Calculated properties

r2SCAN+rVV10 run on BaSb2O4 (C2/m) finished: Ba 5p orbital occupancy per atom = 5.9, occupied Ba 5p band centre relative to the VBM = -10.43 eV, Sb 5s orbital occupancy per atom = 1.5, occupied Sb 5s band centre relative to the VBM = -5.93 eV, Sb 5p orbital occupancy per atom = 1.6, occupied Sb 5p band centre relative to the VBM = -2.93 eV
DFT (r2SCAN) run on Y2TaPt4Ga3 (P-4m2) finished: Drude plasma energy ħΩ_p = 2.71 eV, Fermi-surface rms average of vF = 2.77 ×10⁵ m/s, ρλ = 21.1 ×10⁻¹⁶ Ω m², smallest intraband plasma frequency = 1.69 eV, largest intraband plasma frequency = 3.10 eV, resistivity × MFP along the best axis = 16.3 ×10⁻¹⁶ Ω m²